Computed values

Calculations on SnAl$_{4}$SiS$_{2}$ in I$\bar{4}$ with PET-OMat-S (machine-learned potential) yield a bulk modulus of 56 GPa.
Calculations on HgCsCl$_{3}$ in Pm$\bar{3}$m (at the lattice parameters of CsPbCl$_{3}$) with MACE-MPA-0 (machine-learned potential) yield a bulk modulus of 10 GPa.
With PET-OMat-S (machine-learned potential), we obtain for B19 WIr in Pmma a bulk modulus of 314 GPa.
Calculations on RbKC2 in Cc with PET-OMAD-S (machine-learned potential) yield a bulk modulus of 15 GPa.
Calculations on GaNbO$_{2}$ in R$\bar{3}$m with MACE-MPA-0 (machine-learned potential) yield a bulk modulus of 70 GPa.
Calculations on Cu$_{3}$Ti$_{4}$ in I4/mmm with EAM (force field) yield a bulk modulus of 108 GPa.
With PBEsol, we obtain for SnCr$_{6}$P in Pm$\bar{3}$ a bulk modulus of 186 GPa.
Calculations on HfZrAg in Immm with PET-MAD-S 1.6 (machine-learned potential) yield a bulk modulus of 101 GPa.
With PET-OMat-S (machine-learned potential), we obtain for Be$_{4}$KAs$_{3}$ in P4/mmm a bulk modulus of 45 GPa.
Calculations on Ni$_{14}$CoMn in Amm2 with MACE-MPA-0 (machine-learned potential) yield a bulk modulus of 198 GPa.
Calculations on TaZnAl2 in I4/mmm with HSE06 yield a bulk modulus of 139 GPa.
Calculations on WMnSrO$_{6}$ in P312 with MACE-MPA-0 (machine-learned potential) yield a bulk modulus of 87 GPa.
Calculations on Fe$_{7}$Mn in Im$\bar{3}$m with PBEsol yield a bulk modulus of 240 GPa.
With PET-OMat-S (machine-learned potential), we obtain for In$_{3}$Fe$_{2}$Ce in P6/mmm a bulk modulus of 71 GPa.
With HSE06, we obtain for Rh$_{2}$MgCa$_{2}$ in Immm a bulk modulus of 67 GPa.
Calculations on Mn3Co3Ni2 in Immm with PBEsol yield a bulk modulus of 201 GPa.
With HSE06, we obtain for NiCoAl$_{3}$ in P3m1 a bulk modulus of 149 GPa.
With MACE-MPA-0+D3(BJ) (machine-learned potential), we obtain for SnMgSb$_{2}$O$_{8}$ in C2/m a bulk modulus of 72 GPa.
Calculations on CoIr$_{2}$MgC in P4/mmm with PBEsol yield a bulk modulus of 239 GPa.
With HSE06, we obtain for Cu2Ge3 in P63/mmc a bulk modulus of 91 GPa.
With PBEsol, we obtain for Bi$_{3}$Ba$_{6}$N$_{2}$ in I4/mmm a bulk modulus of 31 GPa.
With MACE-MPA-0 (machine-learned potential), we obtain for YPt2B2 in Fddd (remark: doubtful: it relaxed to a cell whose proportions differ from the given one's by over 8%) a bulk modulus of 153 GPa.
Calculations on InGa4P5 in Cm with MACE-MPA-0 (machine-learned potential) yield a bulk modulus of 77 GPa.
With MACE-MPA-0 (machine-learned potential), we obtain for ordered Sn$_{0.5}$Ge$_{0.5}$Se$_{2}$ in P$\bar{4}$2c a bulk modulus of 18 GPa.
Calculations on SnRb$_{2}$Sb$_{2}$ in Ibam with HSE06 yield a bulk modulus of 15 GPa.
With HSE06, we obtain for GaSc$_{4}$YN$_{6}$ in P3m1 a bulk modulus of 210 GPa.
Calculations on CoRb$_{3}$H$_{6}$ in Fm$\bar{3}$m with PBEsol yield a bulk modulus of 26 GPa.
With PET-OMat-S (machine-learned potential), we obtain for CrCu$_{2}$SiSe$_{4}$ in I$\bar{4}$2m a bulk modulus of 60 GPa.
Calculations on Fe$_{3}$Cr in Pmmn with r2SCAN yield a bulk modulus of 310 GPa.
With PET-OMat-S (machine-learned potential), we obtain for TiCo2CuAl2 in Amm2 a bulk modulus of 144 GPa.
Calculations on Li$_{2}$AgNaRb$_{4}$Te$_{4}$ in I$\bar{4}$2m with r2SCAN yield a bulk modulus of 20 GPa.
With PBEsol, we obtain for CuAgPtCo in Pmm2 (at the lattice parameters of CoNiAgCu) a bulk modulus of 299 GPa.